Computed values

Formula; Case; Theory; Remark; Result
zinc-blende ZnS; interstitial W atom; r2SCAN; "the spin is unsure; a lower state may be missing"; "number of singly occupied orbitals in the +3 charge state 3; number of singly occupied orbitals in the +2 charge state 2; number of singly occupied orbitals in the +1 charge state 1; number of singly occupied orbitals in the 0 charge state 0.0; number of singly occupied orbitals in the -1 charge state 3; μ_W in the PAW sphere at defect charge state q = +3 2.25 μ_B"
surface reaction MoI4_ad → MoI3_ad + I_ad on Si-terminated MoSi2(112) (tetragonal phase) in the presence of 19.4 coadsorbed Mo per nm²; 1.24 nm² surface supercell; RPBE//rev-vdW-DF2; "the barrier may be too high, as the path starts above the reactants' lowest state; the surface itself rearranges; the layer rearranges into a lower form than its reference; only an estimate, as no saddle converged; further bonds break past the saddle"; transition-state energy referenced to the vapour-phase reactant -5.82 eV
amorphous In-Ga-Zn-O (In:Ga:Zn = 1:4:1); "O atom (neighbours Ga at 1.84 Å (which has 4 O), Ga at 1.86 Å (4 O), Zn at 2.01 Å (4 O); 2.18 Å from the defect) at an O vacancy (charge +2; the missing O was bonded to 2 Ga and 1 Zn; nearest metals Ga at 2.0 Å, Ga at 2.3 Å, Ga at 2.6 Å, Zn at 2.7 Å and In at 3.4 Å)"; r2SCAN with a full core hole; "such values missed their lab check; a learned potential made the glass; includes a lasting rearrangement of the glass"; "oxygen K-edge absorption threshold shift ΔE relative to the same atom in the absence of the defect -0.30 eV; O K-edge XAS centroid shift vs. the same atom in the defect-free structure -0.26 eV"
gallium arsenide; H–O defect pair (H_{i}–O_{As}), charge +2, Cs symmetry, local vibrational mode: the 5th highest of 5; r2SCAN; -; "harmonic vibrational wavenumber 307 cm-1; harmonic vibrational frequency with ¹⁸O substituted for ¹⁶O at the defect O atom 298 cm-1"
gaseous RhH(CO); name: carbonylhydridorhodium; G0W0@ωB97X-D3(BJ)//ωB97X-D3(BJ); not checked against measurements; "ionisation energy of occupied level 1, counted from the highest, degenerate levels grouped 7.9 eV; ionisation energy of occupied level 2, counted from the highest, degenerate levels grouped 8.7 eV; ionisation energy of occupied level 3, counted from the highest, degenerate levels grouped 9.2 eV; ionisation energy of occupied level 4, counted from the highest, degenerate levels grouped 9.9 eV; ionisation energy of occupied level 5, counted from the highest, degenerate levels grouped 12.2 eV; ionisation energy of occupied level 6, counted from the highest, degenerate levels grouped 15.5 eV"
Ge(001)-(2×1):Cl; reaction GeCl2(g) + Cl* → GeCl3* (insertion in a surface bond) at a surface Ge atom, surface cell area 2.56 nm²; transition-state theory on rev-vdW-DF2//r2SCAN+rVV10; not checked against measurements; "common logarithm of the barrier-crossing frequency per free site, in s⁻¹, from the gas at 1 Torr and 300 °C -1.9; common logarithm of the barrier-crossing frequency per free site, in s⁻¹, from the gas at 1 Torr and 400 °C -1.4; common logarithm of the barrier-crossing frequency per free site, in s⁻¹, from the gas at 1 Torr and 500 °C -1.1; lg(k/s⁻¹), adsorbed state → TS, at 300 °C 7.2; lg(k/s⁻¹), adsorbed state → TS, at 400 °C 7.9; lg(k/s⁻¹), adsorbed state → TS, at 500 °C 8.4"
Si atom occupying an Ru site in amorphous Ru46W28N26; averaged over sites; r2SCAN; a learned potential made the glass; "Bader partial charge of silicon 0.94 e; volume of the Bader basin of Si 10.2 Å³; on-site magnetic moment of Si 0 μ_B; shortest interatomic distance from Si 1.91 Å"
Si(001)-2×1 with all other surface sites capped by Cl; band of the Si-H stretch of SiH bonded to two Cl and Si (one mode per cell) at the reacting site after the step SiHCl3(g) → SiHCl2* + Cl* (at the two atoms of one dimer (bare Si and bare Si)), 2.4 nm² supercell; rev-vdW-DF2; the product may have lower forms; ω_harm 2163 cm-1